When Al4PAs2Sb [Pmm2, No. 25] (on the lattice of Ga4PAs2Sb) is calculated with MACE-MPA-0 (machine-learned potential), the lowest optical phonon at the zone centre (negative if imaginary) is 71.16 cm⁻¹.

When Ag3HfC [Pm-3m, No. 221] is calculated with MACE-MPA-0 (machine-learned potential), the lowest optical phonon at the zone centre (negative if imaginary) is -120.2 cm⁻¹.